DFT results

Crystal  Space group  Case  Theory  Remark  Result
WO2F2  Cmcm  -  r2SCAN+rVV10  doubtful  average nearest-neighbor distance ⟨dNN⟩ 1.794 Å
HfTi2GeO8  Cmm2  -  GAM  doubtful: it includes the strain energy of another functional's geometry  E_form -2.37 eV atom⁻¹
monoclinic Zn₃PBrI₂  Pm, #6  -  PBEsol  -  static relative permittivity 9.3
Rh2In3  P-3m1  at 8 GPa  r2SCAN+rVV10  -  D(E) averaged from about 0.2 eV below to about 0.2 eV above EF 0.575 states/eV per atom